Crystal; Symmetry; Case; lab value; Method; Remark; Result
RbSr2TaO5 (0 1 0) surface; Immm; 9.4 Å thick film; -; DFT-HSE06; -; "mean distance to the nearest neighbour 2.177 Å; distance between the film's outermost nuclei 8.602 Å; shortest distance between two atoms 1.906 Å"
BaRh2F12; P-1; neutral Rh vacancy, 30-atom cell; -; HSE06+D3(BJ); doubtful; computed widest gap near the Fermi level 0.996 eV
La2CrO6 (0 0 1) surface; C2/c; 16.0 Å thick film; -; DFT-HSE06; -; electron affinity 2.67 eV
Ca2WO5 (0 0 1) surface; C2; 10.7 Å thick film; -; DFT-HSE06; -; computed band gap 5.11 eV
Mg2ZrPt9; P4/mmm; Ni_Pt (site 1 of 4), 1-in-18 replacement; -; optB88-vdW; -; density of states within about 0.4 eV of the Fermi level 0.730 states/eV per atom
MoAl5; R-3c; Ni substituting for Al (next to 9 Al and 3 Mo), 1 in 40; -; DFT-r2SCAN; -; "lattice constant a 4.906 Å; lattice constant c 26.02 Å; mean distance from the doped site to its 12 nearest neighbours 2.722 Å; change in volume per atom -0.596 %"
Nb4Ru5Ni (1 0 0) surface; C2/m; 13.4 Å thick film; -; DFT (LDA); doubtful: it includes the strain energy of another functional's geometry; surface energy 3.17 J/m²
Nb2Mo3N5; P-6m2; neutral Mo vacancy (site 1 of 2), 40-atom cell; -; SG4; -; density of states within about 0.4 eV of the Fermi level 0.384 states/eV per atom
Ga4Se3S; Pmn21; -; -; HSE06+D3(BJ); -; "computed widest gap near the Fermi level 1.944 eV; computed gap between filled and empty levels 1.944 eV"
post-perovskite MgGeO3; Cmcm; -; MgGeO3 (ilmenite, R-3): density = 4.97 g/cm³; DFT-HSE06; -; "lattice constant a 2.805 Å; lattice constant b 9.337 Å; lattice constant c 6.923 Å; density 5.309 g/cm³; mean distance to the nearest neighbour 1.924 Å; shortest distance between two atoms 1.896 Å"
Ag3SbTe4; Pmn21; Si_Sb, 1-in-4 replacement; -; SevenNet-l3i5 (machine-learned potential); -; substitution energy -0.32 eV
Co3Al2Si; P4/mmm; (110) surface, 7.9 Å film; -; DFT-PBEsol; -; surface energy 1.98 J/m²
Zr2PdNi3Al2; P3m1; Ga_Al (next to 3 Ni and 3 Pd), 1-in-8 replacement; -; DFT-HSE06; doubtful: it includes the strain energy of another functional's geometry; substitution energy 0.20 eV
Hf6VSb2; P31m; neutral V-on-Sb antisite, 27-atom cell; -; DFT-PBEsol; -; density of states within about 0.4 eV of the Fermi level 0.893 states/eV per atom
K3V5O14; P31m; P substituting for O (site 1 of 4), 1 in 28; -; DFT-HSE06; -; "computed gap between filled and empty levels 1.058 eV; net spin moment of the cell 1 μB; largest spin moment on one atom 0.442 μB"
Y6TaNbO14; C2; -; -; DFT-PBEsol; -; electron effective mass 1.24 electron masses
indium mononitride; F-43m; Zr_In, 12.5% Zr substitution; undoped InN (zincblende, F-43m): band gap = 0.61 eV (direct); DFT-HSE06; -; "computed widest gap near the Fermi level 0.665 eV; computed gap between filled and empty levels 0.000 eV"
Sc4FeCoSi2Ge2; Cm; -; -; DFT-HSE06; -; formation energy -0.68 eV per atom
CaGeSeO6 (11-20) surface; P312; 9.8 Å thick film; -; DFT-PBEsol; -; ionization energy 7.26 eV
CsNa2Bi; R-3m; neutral Bi-on-Na antisite, 32-atom cell, from the pure elements; -; DFT-PBEsol; -; formation energy 0.65 eV
IrSbAs (1 1 0) surface; P21/c; 8.5 Å thick film; -; DFT-r2SCAN; -; "mean distance to the nearest neighbour 2.461 Å; distance between the film's outermost nuclei 8.615 Å; shortest distance between two atoms 2.312 Å"
Ti2In5; P4/mbm; -; -; r2SCAN+SOC; -; density of states within about 0.4 eV of the Fermi level 0.617 states/eV per atom
CaMg5Sn6 (0 1 0) surface; C2/m; 7.2 Å thick film; -; DFT-PBEsol; -; work function 3.99 eV
Pd14PtAu18; C2/m; -; -; DFT-HSE06; -; density of states within about 0.4 eV of the Fermi level 0.399 states/eV per atom